Calculated properties

r2SCAN+rVV10 gives atomic carbon (one atom) on freestanding 1L 1H-WSe2 with one vacancy in the top Se sublayer (remark: r2SCAN+rVV10 missed the one such barrier measured; bonds of the sheet break open; only between two bound sites, not for getting free) an E_b (from above, from the landing site) of 5.09 eV and an E_b (from below, from the landing site) of 0.77 eV.

r2SCAN molecular dynamics gives the Sb primary knock-on atom (PKA) in Sb2Te3 (tetradymite structure, 6-fold coordinated by Te, 140-atom supercell at 0 K, r2SCAN+rVV10 lattice constants, recoil ~3° from [10-10] and 42° from a bond direction, impact parameter 2.1 Å with the Te atom 2.4 Å ahead, single trajectory at 9.95 eV recoil energy) a potential energy increase ΔU with respect to the ideal lattice after 8.03 fs of 0.22 eV, a potential energy increase ΔU with respect to the ideal lattice after 10.9 fs of 0.39 eV, a potential energy increase ΔU with respect to the ideal lattice after 16.71 fs of 0.91 eV, a potential energy increase ΔU with respect to the ideal lattice after 22.72 fs of 1.66 eV, a potential energy increase ΔU with respect to the ideal lattice after 35.83 fs of 3.51 eV and a potential energy increase ΔU with respect to the ideal lattice after 51.38 fs of 4.08 eV.

rev-vdW-DF2 predicts that the reaction HCOOH* → COOH* + H* on Ru(0001) precovered with 1.3 chd per nm² (1.59 nm² cell, chd: 1,3-cyclohexadiene) (remark: the search may have missed a lower arrangement of the layer) has a C-H separation at the saddle point for the dissociating bond of 1.38 Å, a ν_imag of the transition state (magnitude, slab frozen) of 412 cm^-1, a Bader charge on the adsorbate in the transition state (net) of -0.61 e and a ZPE correction to the forward barrier of -0.13 eV.

r2SCAN with a full core hole gives an O atom (neighbours Zn at 2.00 Å (which has 4 O), Zn at 2.09 Å (4 O), In at 2.11 Å (5 O), In at 2.20 Å (6 O)) in a-InGaZnO (In:Ga:Zn = 1:1:4) (undefected host, quenched structure no. 6, broadening width 1 eV, energies corrected to reproduce the experimental peak in ZnO) (remark: not checked against measurements; a learned potential made the glass) an O K-edge XANES peak height (absolute cross section, peak 1 of 4) of 1.00 Mb, a peak absorption cross section at the oxygen K edge (2nd peak out of 4) of 0.87 Mb, a photoabsorption cross-section σ at the 3rd of 4 O K-edge peaks of 0.66 Mb and an O K-edge NEXAFS peak height (absolute cross section, 4th of 4 peaks) of 0.46 Mb.

harmonic transition-state theory on rev-vdW-DF2 gives the reaction Ir(CH2CHCHCH2)(Cp)* → Ir(Cp)* + CH2CHCHCH2* on Ir(100) (remark: this method missed its lab check on barriers; the path may rise further; only an estimate, as no saddle converged) a log10 k_f(200 °C) in s⁻¹ of -3.4, a log10 k_f(300 °C) in s⁻¹ of -0.5, a log10 k_f(400 °C) in s⁻¹ of 1.6, a common logarithm of the rate constant of the back reaction in s⁻¹ per site, at 300 °C and unit coverages of -37.5 and a log10 of the reactive sticking coefficient at 300 °C of -4.6.

r2SCAN predicts that Os substituting for Mo in Mo3Si (Pm-3n, #223) has a QTAIM atomic charge q(Os) of -0.96 e, an atomic magnetic moment of osmium of 0 Bohr magnetons, a defect relaxation volume of -1.2 Å3, a minimum Os-Mo distance of 2.47 Å and a minimum Os-Si distance of 2.72 Å.

r2SCAN+rVV10 predicts that a polar Pca2_1 HfO2(111) slab between the (0001) faces of two ruthenium electrodes shorted together (8 cation monolayers, misfit taken up by straining the hcp Ru, atomically abrupt interfaces, no domain walls, polarization referred to the cubic fluorite structure) (remark: not checked against measurements) has an out-of-plane polarisation at the film centre normalised to the bulk value of 106 %.

r2SCAN ΔSCF predicts that a Zn atom (neighbours O at 1.90, 1.96, 2.03 and 2.08 Å; nearest metal Zn at 2.68 Å; 3.79 Å from the defect) at interstitial H (charge +1; as a hydroxyl; nearest metals Zn at 2.4 Å, Zn at 2.5 Å, Zn at 2.5 Å, In at 2.6 Å and In at 3.0 Å) in a-InGaZnO (In:Ga:Zn = 2:1:2) (remark: not checked against measurements; a learned potential made the glass; includes a lasting rearrangement of the glass; without the cell's charged background, about 0.2 eV higher per unit of positive charge) has a Zn 2p binding energy relative to the average for zinc in the defect-free film of -0.12 eV.